HSE06 ΔSCF on r2SCAN geometries predicts that Si<sub>Al</sub> in rhombohedral AlLaO<sub>3</sub> [R-3c] (charge +1, atom: Al with 6 O at 1.89 to 2.00 Å, 3.8 Å from the defect) (remark: such values missed their lab check, which had only other elements) has a core-level Al 2p binding-energy shift (relative to the perfect crystal) of 0.26 eV.
r2SCAN gives C at the Σ5 (310)[001] symmetric tilt grain boundary in bcc W (one solute atom per 0.79 nm²) (remark: this method missed its lab check) a segregation energy from an interstitial site in bulk W (negative if bound) (most stable site) of -2.88 eV.
a collision-limit estimate on r2SCAN-D4//PBE0-D3(BJ) with Lindemann falloff gives the gas-phase reaction Al(CH3)2F → Al(CH3)F + CH3 (remark: not checked against measurements) a log10 of an upper bound on the rate constant in s⁻¹ (300 °C, in 100 Pa of N2) of -11.5.
r2SCAN predicts that a Zn atom (bonded to 4 O; 3.69 Å from the defect) at an O vacancy holding one H (charge +1; as H on metal; the missing O was bonded to 2 In, 1 Ga and 1 Zn; nearest metals Ga at 1.8 Å, Zn at 2.2 Å, In at 2.6 Å, In at 2.8 Å and Ga at 3.3 Å) in amorphous InGaZnO4 (cooled at 270 K/ps) (remark: not checked against measurements; a learned potential made the glass; without the cell's charged background, about 0.2 eV higher per unit of positive charge; with the core hole its sign may differ) has an initial-state Zn 1s binding-energy shift (relative to its element's mean in the defect-free film) of 0.04 eV and an initial-state Zn 1s binding-energy shift (relative to the same atom without the defect) of -0.26 eV.
r2SCAN gives Ti in place of Al at the Σ = 5 (310) symmetric tilt grain boundary (tilt axis [001]) in θ-CuAl<sub>2</sub> (one solute per 0.91 nm² of boundary area) (remark: not checked against measurements) a Rice-Wang change in the work of separation per solute atom (negative if embrittling) (solute left where the cleavage finds it) of 0.58 eV, a change in the work of separation per area (solute left where the cleavage finds it) of 0.10 J/m² and a free-surface segregation energy from a substitutional site in bulk CuAl2 (negative if bound) (solute left where the cleavage finds it) of 0.07 eV.
r2SCAN predicts that Er on Ti's site in anatase TiO2 [I41/amd] (remark: this charge state isn't settled) has a Bader charge of the Er atom (defect charge +3) of 2.22 e and a Bader charge of the Er atom (defect charge +1) of 2.20 e.
PBEsol predicts that wurtzite ZnO with Be on 25% of the cation sites ((0001) film at +3% biaxial strain, one quasi-random Zn36Be12O48 cell, single domain) (remark: the same calculation in r2SCAN+rVV10 missed its lab check) has a piezoelectric constant d33,f of a clamped film (along its normal) of 8.45 pm/V.
transition-state theory on optB88-vdW//r2SCAN+rVV10 predicts that the reaction Ru(cymene)(chd) → C16H21Ru* + H* (by C-H scission; Ru(cymene)(chd) = (1,3-cyclohexadiene)(p-cymene)ruthenium) at a full inhibitor layer of acetic acid (bound by AcOH → C2H3O2* + ½ H2; 7.6 per nm²) on clean Ru(0001) (supercell area 1.57 nm², p<sub>gas</sub> = 10 Pa) (remark: not checked against measurements; from a constrained structure, not a true saddle; the inhibitors move aside, over an unknown barrier; with estimated vibrations) has a log10 of the rate constant of the reaction from the adsorbed state in s⁻¹ (250 °C) of -32.2.